DFT results

[DFT (r2SCAN)] WCu5 (space group No. 155): softest optical mode frequency at q = 0 (negative if unstable) = 80.89 cm⁻¹
[PET-OMat-S (machine-learned potential)] FeNi4 (space group No. 71), (100) in-plane biaxial strain of +3%, no out-of-plane cell relaxation (remark: without LO-TO splitting): top zone-centre optical mode = 233 cm⁻¹